Calculations on orthorhombic TlPS<sub>3</sub> (Immm) with r²SCAN+rVV10 yield a bulk modulus B of 21 GPa.
With r2SCAN, we obtain for orthorhombic InAu<sub>8</sub>Pt (Cmmm) a bulk modulus B of 156 GPa.
Calculations on pretulite (ScPO<sub>4</sub>) with r2SCAN yield a bulk modulus B of 171 GPa.
Calculations on rhombohedral CmTiTa<sub>3</sub>C<sub>5</sub> (R3m) with r2SCAN yield a bulk modulus B of 261 GPa.
With r2SCAN, we obtain for tetragonal EuCaSi<sub>4</sub> (I-4m2) a bulk modulus B of 66 GPa.
Calculations on Zr2Ni (Fddd) with PBE yield a bulk modulus B of 121 GPa. In experiments on Zr2Ni (CuAl2 type (C16), I4/mcm), the bulk modulus is 119 GPa (extrapolated to 0 K).
With r²SCAN+rVV10, we obtain for cubic RhBiTe (P2<sub>1</sub>3) a bulk modulus B of 108 GPa.
Calculations on tetragonal Zr<sub>3</sub>GeO<sub>8</sub> (I-42m) with PBE yield a bulk modulus B of 196 GPa.
With r2SCAN, we obtain for orthorhombic Ag<sub>2</sub>NaKO<sub>4</sub> (Pmmn) a bulk modulus B of 41 GPa.
With r2SCAN, we obtain for Ti3ZnAl6 (Cmmm) (no spin) a bulk modulus B of 117 GPa.
With r2SCAN, we obtain for Be5NiN3 (P-6m2) a bulk modulus B of 181 GPa.
With r²SCAN+rVV10, we obtain for MnScSb2O6 (P-1) a bulk modulus B of 40 GPa.
With r2SCAN, we obtain for tetragonal Sn<sub>2</sub>Ir<sub>2</sub>Th (P4/nmm) a bulk modulus B of 158 GPa.
With PBE, we obtain for orthorhombic FeZrP (Pnma) a bulk modulus B of 201 GPa.
Calculations on orthorhombic Ru<sub>2</sub>NdSiC (Cmcm) with PBE yield a bulk modulus B of 176 GPa.
With r2SCAN, we obtain for MnIr4Zn2Sn (P4/mmm) a bulk modulus B of 225 GPa.
Calculations on tetragonal Bi<sub>2</sub>HgPtNa<sub>2</sub> (I-42d) (no spin) with r2SCAN yield a bulk modulus B of 44 GPa.
With r²SCAN+rVV10, we obtain for orthorhombic KGeBr<sub>3</sub> (Cmcm) a bulk modulus B of 27 GPa.
Calculations on tetragonal MnRb<sub>3</sub>F<sub>7</sub> (P4/mbm) with r²SCAN+U yield a bulk modulus B of 30 GPa.
Calculations on RbCrTi3O8 (Cm) with r²SCAN+rVV10 yield a bulk modulus B of 153 GPa.
Calculations on NaF2 (P-1) with r²SCAN+rVV10 yield a bulk modulus B of 26 GPa.
Calculations on tetragonal TaGaO<sub>4</sub> (I4<sub>1</sub>/a) with r2SCAN yield a bulk modulus B of 251 GPa.
With r²SCAN+rVV10, we obtain for monoclinic Hg<sub>3</sub>Tl<sub>2</sub>Se<sub>4</sub> (C2/c) a bulk modulus B of 27 GPa.
Calculations on orthorhombic LuF<sub>3</sub> (no spin) with r2SCAN yield a bulk modulus B of 80 GPa.